Simulation summary

r2SCAN+rVV10 predicts that the (010) surface plane of Au2CoLa5 (Pbam) (12.4 Å slab) has a mean density of states in a window of roughly ±0.2 eV centred on EF of 0.941 states/eV per atom.
HSE06 gives Al2VHf3C2 (P3m1) a mean density of states in a window of roughly ±0.2 eV centred on EF of 0.307 states/eV per atom.
r²SCAN predicts that the (110) surface plane of Rh5Ti4Mg (P4/mmm) (6.6 Å slab) (remark: doubtful) has a mean density of states in a window of roughly ±0.2 eV centred on EF of 0.499 states/eV per atom.
LDA predicts that a (010) slab of NiIrCr (about 8 Å thick, orientation given in the ordered crystal's axes, with manganese in place of the outermost chromium) (remark: doubtful) has a mean density of states in a window of roughly ±0.2 eV centred on EF of 0.991 states/eV per atom, a spin polarization around the Fermi energy of 10.03 % and a maximum spin magnetic moment on a single atom of 2.557 μB.
r²SCAN gives Ni2Fe (Cmcm) a mean density of states in a window of roughly ±0.2 eV centred on EF of 0.646 states/eV per atom, a spin polarization around the Fermi energy of -56.94 % and a maximum spin magnetic moment on a single atom of 3.104 μB.
optB88-vdW gives the (11-20) surface plane of Al2GaLa2Ge (P-6m2) (4.3 Å slab) a mean density of states in a window of roughly ±0.2 eV centred on EF of 0.907 states/eV per atom.
OFR2 gives manganese disilicide (I4/mmm) a mean density of states in a window of roughly ±0.2 eV centred on EF of 0.242 states/eV per atom, a Fermi velocity averaged over the Fermi surface of 4.537 10⁵ m/s, a spin polarization around the Fermi energy of 76.79 % and a maximum spin magnetic moment on a single atom of 1.057 μB.
LDA gives GaPtGe (F-43m) a mean density of states in a window of roughly ±0.2 eV centred on EF of 0.330 states/eV per atom and a Fermi velocity averaged over the Fermi surface of 9.161 10⁵ m/s.
vdW-DF3-opt2 predicts that the (110) surface plane of Pd2P (Fm-3m) (10.0 Å slab) has a mean density of states in a window of roughly ±0.2 eV centred on EF of 0.683 states/eV per atom.
PBEsol+SOC predicts that PtCoFe (I4mm) has a mean density of states in a window of roughly ±0.2 eV centred on EF of 1.147 states/eV per atom, a maximum spin magnetic moment on a single atom of 2.705 μB and a largest orbital moment magnitude on any atom of 0.064 μB.
HSE03 gives the (100) surface plane of W6Ta (I4/mmm) (7.9 Å slab) a mean density of states in a window of roughly ±0.2 eV centred on EF of 0.803 states/eV per atom.
HSE12 predicts that a (001) slab of AlGa2Au3 (approximately 10 Å in thickness, {001}-oriented in the parent tetragonal frame, copper in place of the outermost gold) has a mean density of states in a window of roughly ±0.2 eV centred on EF of 0.157 states/eV per atom.
HSE06 gives the (0001) surface of Mg3Hf3Zr (P63/m) (4.9 Å film) a mean density of states in a window of roughly ±0.2 eV centred on EF of 0.901 states/eV per atom.
LDA gives the (100) surface of UNi2P2 (I4/mmm) (5.6 Å film) a mean density of states in a window of roughly ±0.2 eV centred on EF of 1.564 states/eV per atom and a maximum spin magnetic moment on a single atom of 1.881 μB.
HSE06 predicts that the (001) surface plane of Ni4Co (I4/m) (5.2 Å slab) (remark: doubtful: the cells may be in different spin or electronic states, so their differences needn't come from the stated change) has a mean density of states in a window of roughly ±0.2 eV centred on EF of 0.236 states/eV per atom, a spin polarization around the Fermi energy of -22.40 % and a maximum spin magnetic moment on a single atom of 1.896 μB.
r²SCAN predicts that the (001) surface plane of Ga2La5 (C2/c) (8.7 Å slab) (remark: doubtful: the cells may differ in a second way, such as a distortion that only some of them made, so their differences needn't come from the stated change) has a mean density of states in a window of roughly ±0.2 eV centred on EF of 1.156 states/eV per atom.
GGA-PBEsol predicts that the (010) surface plane of IrLaCa2 (Pnma) (14.4 Å slab) has a mean density of states in a window of roughly ±0.2 eV centred on EF of 0.859 states/eV per atom.
MVS gives the (100) surface plane of AuNiBaP (P4/nmm) (5.8 Å slab) a mean density of states in a window of roughly ±0.2 eV centred on EF of 0.578 states/eV per atom.
r²SCAN predicts that the (001) surface plane of Mo2Nb2Zr (Cmcm) (9.3 Å slab) has a mean density of states in a window of roughly ±0.2 eV centred on EF of 1.131 states/eV per atom.
LDA predicts that the (001) surface of Ir2Ni (Pnma) (15.8 Å film) has a mean density of states in a window of roughly ±0.2 eV centred on EF of 1.543 states/eV per atom.
rMS-RPBEl predicts that the (0001) surface plane of W5Ta2 (R-3m) (12.9 Å slab) has a mean density of states in a window of roughly ±0.2 eV centred on EF of 0.644 states/eV per atom.
GGA-PBEsol predicts that the (110) surface plane of FeMn2As (F-43m) (6.0 Å slab) (remark: doubtful) has a mean density of states in a window of roughly ±0.2 eV centred on EF of 0.945 states/eV per atom, a spin polarization around the Fermi energy of 7.66 % and a maximum spin magnetic moment on a single atom of 2.733 μB.
GGA-PBEsol predicts that a (111) film of IrRh3 (about 11 Å thick) has a mean density of states in a window of roughly ±0.2 eV centred on EF of 1.460 states/eV per atom.
HSE06 predicts that the (111) surface plane of CuPd3 (Pm-3m) (11.0 Å slab) has a mean density of states in a window of roughly ±0.2 eV centred on EF of 0.666 states/eV per atom.